intermediate in the aqueous cleavage of the Si-C bond of Si(OH)3-CH2F (a cluster model of a low-k film, as made or after a plasma) by water, 3 further explicit waters, in pure water, associative path; at this point: adduct by ωB97M-V/SMD//B3LYP-D4 → Si-C Wiberg bond order (bond to the leaving group) 0.72, central Si atomic charge (IAO) 1.77 e, leaving C atom charge (IAO) -0.38 e